First-principles data

Task: estimate the HSE06 ΔSCF on r2SCAN geometries result for N on O's site next to Si on Hf's site in HfZrO4 (space group Pc) (polar orthorhombic phase, Hf and Zr in alternate (001) planes, charge +3, on the O site with 2 Hf at 2.04 to 2.13 Å and 1 Zr at 2.17 Å, atom: O with 1 N at 1.47 Å, 1 Hf at 2.12 Å and 1 Zr at 2.35 Å, 1.5 Å from the defect) (remark: such values missed their lab check).
Answer: oxygen 1s core-electron binding energy minus its value at the same site in the defect-free lattice 2.27 eV and O 1s core-level shift with respect to the site-averaged pristine bulk value 2.03 eV

Task: estimate the r2SCAN with a full core hole result for an O atom (of a hydroxyl; neighbours Ga at 1.87 Å (which has 4 O), Ga at 1.88 Å (4 O); H at 1.014 Å; 1.01 Å from the defect) at interstitial H (charge +1; as a hydroxyl; nearest metals Ga at 2.3 Å, Ga at 2.4 Å, Ga at 2.7 Å, Ga at 2.8 Å and In at 2.9 Å) in amorphous In-Ga oxide (In:Ga = 1:1) (1 eV broadening, energy scale calibrated to ZnO's measured peak) (remark: not checked against measurements; a learned potential made the glass).
Answer: σ$_{peak}$ of the O K-edge absorption (single peak) 1.80 Mb

Task: estimate the TASK on r2SCAN+rVV10 geometries result for a wurtzite-phase Al$_{0.67}$Sc$_{0.33}$N (0001) layer between two grounded Ru (0001) contacts (8 cation planes thick, ordered alloy with zigzag chains of the rarer cation, hcp Ru strained to fit the film, abrupt single-domain model, with 1/3 N removed for each outermost cation at its top interface, at the bottom electrode) (remark: the same calculation in r2SCAN+rVV10 missed its lab check; includes any change in the interface's bonding).
Answer: change in electron Schottky barrier height on polarization reversal (P away from minus toward the electrode) -0.38 eV

Q: What does r²SCAN give for B on C's site next to Cl on C's site in 4H-SiC (space group P63mc) (4H polytype, charge 0, on the C site with 4 Si at 1.88 to 1.90 Å and the C site with 4 Si at 1.89 Å, atom: B with 4 Si at 1.85 to 1.93 Å, part of the defect)?
A: The ground-state q$_{Bader}$(B) is -2.62 e.

Q: What does PBE0-D3(BJ)/SMD//B3LYP-D4 give for the aqueous cleavage of the Si-O bond of Si(OH)3-OB(OH)3⁻ (a cluster model of borosilicate glass) by HF with HCl (3 further explicit waters, etchant at 1 mol/L, its parts already together, associative path) (remark: this method missed its lab check)?
A: The Gibbs energy of activation at 25 °C taken as the largest increase from the reactants or any preceding minimum is 50.8 kJ mol⁻¹ and the decadic logarithm of the Eyring–Polanyi rate per bond in s⁻¹ at 25 °C with the pre-formed etchant complex at 1 mol dm⁻³ is 3.9.

Q: What does r2SCAN+rVV10 give for Zn/Hf co-doped rocksalt Al$_{0.75}$Sc$_{0.25}$N with 4.17% Zn and 4.17% Hf on the cation sites (σ = 0, single SQS configuration, Al$_{32}$Sc$_{12}$Hf$_{2}$Zn$_{2}$N$_{48}$)?
A: The volume per cation site is 18.63 Å3.

Q: What does rev-vdW-DF2 with HSE06 band edges give for a ruthenium substitutional on dysprosium in C-type Dy2O3 (substitutional 8a site bonded to 6 O, mean bond length at the site 2.28 Å, atoms exchanged with the pure elemental phases) (remark: the guest's 4f shell is frozen; not checked against measurements)?
A: The E$_{form}$ (E$_{F}$ at midgap) is 7.98 eV and the favoured charge state with the Fermi energy at the middle of the band gap is 1 e.

Q: What does DD-PBE0 on r2SCAN geometries give for an extra Ag atom in hydrogenated amorphous silicon carbide (SiC:H) with 42% H (charge +1, mean over cells) (remark: not checked against measurements; the glass is a bond-switching model)?
A: The energy barrier to migrate 10 Å from the most stable site is 0.82 eV.

Task: estimate the optB86b-vdW on r2SCAN geometries result for Fe migration by the vacancy mechanism in WC (space group P-6m2) (on W's site, paired with a vacancy of W) (remark: not checked against measurements).
Answer: solute–vacancy binding energy (positive = attractive) 0.06 eV

Task: estimate the r2SCAN+rVV10 result for the reaction F(g) → F(surface) on initially bare Rh(111), after adsorbing 16.1 F per nm² (0.75 nm² cell) (remark: this method missed its lab check; a rebuilt layer, which a real surface needn't reach; r2SCAN+rVV10's magnetism here may be an artefact).
Answer: mean ΔE$_{rxn}$ from zero up to this coverage -3.32 eV

Task: estimate the GGA-PBEsol result for Be/Hf co-doped rocksalt AlN with 12.5% Be and 12.5% Hf on the cation sites (σ = 0, single SQS configuration, Al$_{36}$Be$_{6}$Hf$_{6}$N$_{48}$) (remark: the same calculation in r2SCAN+rVV10 missed its lab check).
Answer: relative energy with respect to the wurtzite phase 155.2 meV per formula unit

Q: What does r2SCAN ΔSCF give for the F-Hf pair (FO–HfLa) in hexagonal lanthanum oxide (charge +2, on the O site with 6 La at 2.73 Å, atom: Hf with 6 O at 2.04 to 2.20 Å, part of the defect) (remark: such values missed their lab check, which had only other elements; the frozen core may make Hf's shifts 10 to 20% too large)?
A: The Hf 4f BE shift referenced to the hafnium-on-lanthanum defect with charge +1 is 0.15 eV, the Hf 4f initial-state CLS vs. Hf_La (q = +1) is 0.18 eV and the final-state component of the Hf 4f CLS (vs. Hf_La with q = +1) is -0.03 eV.